DFT results

Compound	Case	Method	Remark	Result
InGaZnO4 (R3m) with As on 11.1% of the Ga sites (1.4×10²¹ cm⁻³)	crystal with Ga and Zn in separate layers, periodic array of neutral dopants, at the undoped r2SCAN lattice, site symmetry m, no spin-orbit coupling	TASK on r²SCAN geometries	not checked against measurements; another form is close in energy, and other methods may prefer it	calculated mean energy of the impurity band in the gap (above the valence band edge) 1.37 eV; calculated bottom of the impurity band in the gap (above the valence band edge) 1.10 eV; calculated top of the impurity band in the gap (above the valence band edge) 1.44 eV; filling of the impurity band in the gap 100 %; share on As of the impurity band in the gap 25 %; share on As's neighbors of the impurity band in the gap 57 %
Mg-doped Si (Fd-3m, 3.12 at.% substitutional Mg, 1.5×10²¹ cm⁻³)	non-SOC calculation, ordered array of neutral impurities, host at its undoped r2SCAN lattice constants	TASK on r²SCAN geometries	not checked against measurements; its carriers are neither clearly free nor bound; the valence band edge is ill-defined	calculated mean energy of the impurity band in the gap (above the valence band edge) 0.15 eV; calculated bottom of the impurity band in the gap (above the valence band edge) -0.16 eV; calculated top of the impurity band in the gap (above the valence band edge) 0.53 eV; filling of the impurity band in the gap 38 %; share on Mg of the impurity band in the gap 5 %; share on Mg's neighbors of the impurity band in the gap 36 %
MgZnO2(Pmc21):Ta_Mg 6.25%, 1.3×10²¹ cm⁻³	ordered alloy, periodic array of neutral dopants, at the undoped r2SCAN lattice, site symmetry 1, no spin-orbit coupling	HSE06 on r²SCAN geometries	not checked against measurements; another form is close in energy, and other methods may prefer it	calculated mean energy of the impurity band in the gap (above the valence band edge) 2.70 eV; calculated bottom of the impurity band in the gap (above the valence band edge) 2.48 eV; calculated top of the impurity band in the gap (above the valence band edge) 2.74 eV; filling of the impurity band in the gap 100 %; share on Ta of the impurity band in the gap 32 %; share on Ta's neighbors of the impurity band in the gap 16 %
O-doped SiGe (F-43m, 3.7×10²⁰ cm⁻³, 1.56% of Si sites substituted)	ordered alloy phase, neutral dopant superlattice, r2SCAN cell parameters of the undoped host, 3m symmetry at the dopant, SOC excluded	r2SCAN	not checked against measurements; another form is close in energy, and other methods may prefer it	calculated mean energy of the impurity band in the gap (above the valence band edge) 0.62 eV; calculated bottom of the impurity band in the gap (above the valence band edge) 0.36 eV; calculated top of the impurity band in the gap (above the valence band edge) 0.76 eV; filling of the impurity band in the gap 0.0 %; share on O of the impurity band in the gap 5 %; share on O's neighbors of the impurity band in the gap 43 %
InGaZnO4 (space group R3m) doped with 1.4×10²¹ cm⁻³ As on 11.1% of the In sites	non-SOC calculation, crystal with distinct Ga and Zn layers, ordered array of charge-neutral dopants, local symmetry Cs, undoped lattice constants from r2SCAN	HSE06 on r²SCAN geometries	not checked against measurements; another form is close in energy, and other methods may prefer it	calculated mean energy of the impurity band in the gap (above the valence band edge) 1.24 eV; calculated bottom of the impurity band in the gap (above the valence band edge) 1.03 eV; calculated top of the impurity band in the gap (above the valence band edge) 1.28 eV; filling of the impurity band in the gap 100 %; share on As of the impurity band in the gap 26 %; share on As's neighbors of the impurity band in the gap 60 %
SnO2 (P42/mnm) with Te on 4.17% of the Sn sites (1.1×10²¹ cm⁻³)	periodic array of neutral dopants, at the undoped r2SCAN lattice, no spin-orbit coupling	HSE06 on r²SCAN geometries	not checked against measurements	calculated mean energy of the impurity band in the gap (above the valence band edge) 1.84 eV; calculated bottom of the impurity band in the gap (above the valence band edge) 1.51 eV; calculated top of the impurity band in the gap (above the valence band edge) 1.94 eV; filling of the impurity band in the gap 100 %; share on Te of the impurity band in the gap 27 %; share on Te's neighbors of the impurity band in the gap 51 %
4H polytype of SiC (P6₃mc) in which oxygen occupies 1.56% of the carbon sites (7.6×10²⁰ dopants per cm³)	neutral dopants periodically arranged on quasi-cubic sites (4 Si neighbors, Cs symmetry), undoped lattice constants from r2SCAN, SOC omitted	TASK on r²SCAN geometries	not checked against measurements; another form is close in energy, and other methods may prefer it	calculated mean energy of the impurity band in the gap (above the valence band edge) 1.16 eV; calculated bottom of the impurity band in the gap (above the valence band edge) 0.99 eV; calculated top of the impurity band in the gap (above the valence band edge) 1.23 eV; filling of the impurity band in the gap 100 %; share on O of the impurity band in the gap 18 %; share on O's neighbors of the impurity band in the gap 37 %
MgZnO2 (Pmc21) with Hf on 12.5% of the Mg sites (2.6×10²¹ cm⁻³)	ordered alloy, periodic array of neutral dopants, at the undoped r2SCAN lattice, site symmetry m, no spin-orbit coupling	r2SCAN	not checked against measurements; the host is distorted throughout the cell	calculated mean energy of the impurity band in the gap (above the valence band edge) 2.96 eV; calculated bottom of the impurity band in the gap (above the valence band edge) 2.20 eV; calculated top of the impurity band in the gap (above the valence band edge) 3.22 eV; filling of the impurity band in the gap 100 %; share on Hf of the impurity band in the gap 14 %; share on Hf's neighbors of the impurity band in the gap 18 %
Mg-doped BP (F-43m, 6.7×10²⁰ cm⁻³, 1.56% of B sites substituted)	non-SOC calculation, ordered array of neutral impurities, host at its undoped r2SCAN lattice constants	HSE06 on r²SCAN geometries	not checked against measurements; its carriers are neither clearly free nor bound; the valence band edge is ill-defined	calculated mean energy of the impurity band in the gap (above the valence band edge) 0.15 eV; calculated bottom of the impurity band in the gap (above the valence band edge) -0.04 eV; calculated top of the impurity band in the gap (above the valence band edge) 0.32 eV; filling of the impurity band in the gap 81 %; share on Mg of the impurity band in the gap 4 %; share on Mg's neighbors of the impurity band in the gap 30 %
GaN (P63mc) at a doping level of 1.2×10²¹ cm⁻³ (2.78% substitution of N by As)	non-SOC calculation, ordered array of neutral impurities, host at its undoped r2SCAN lattice constants	r2SCAN	not checked against measurements; the valence band edge is ill-defined	calculated mean energy of the impurity band in the gap (above the valence band edge) 0.25 eV; calculated bottom of the impurity band in the gap (above the valence band edge) 0.04 eV; calculated top of the impurity band in the gap (above the valence band edge) 0.54 eV; filling of the impurity band in the gap 100 %; share on As of the impurity band in the gap 22 %; share on As's neighbors of the impurity band in the gap 16 %